1. chalcopyrite ZnSnAs2, face: (0 0 1), rich: As: r2SCAN+rVV10 surface energy of the lowest termination of (001) at the As-rich limit 0.66 J/m²